First-principles data

Q: What does r2SCAN give for Al₅GaSn [P4/mmm, no. 123]?
A: The density is 4.054 g/cm3, the mean nearest-neighbor separation is 2.735 Å, the cell parameter a is 4.076 Å, the c is 7.972 Å and the average Al-site bond length (first coordination sphere) is 2.996 Å.

Q: What does r2SCAN give for K₅H₄Cl [Immm, no. 71]?
A: The density is 1.563 g/cm3, the mean nearest-neighbor separation is 2.843 Å, the cell parameter a is 4.090 Å, the b lattice parameter is 5.934 Å, the c is 20.57 Å and the average K-site bond length (6 nearest neighbors) is 2.925 Å.